Calculated properties

diamond cubic Si (Fd-3m), vanadium (V, which isn't a vacancy) on Si's site, charge 0, spin 1/2, about D2d symmetry, nucleus: V with 4 Si at 2.45 to 2.46 Å, part of the defect and with the most spin by HSE06 (remark: transition-metal guests' couplings missed their lab check; the ground state is unsure; sensitive to the k-mesh; the orbital term is left out, and may be large) => weakest principal component of the vanadium-51 hyperfine coupling 38.6 MHz, intermediate-magnitude principal value of the ⁵¹V hyperfine tensor 38.6 MHz, ⁵¹V HFC tensor eigenvalue with the largest absolute value -178 MHz, core-polarization contribution to the isotropic ⁵¹V hyperfine coupling constant -424 MHz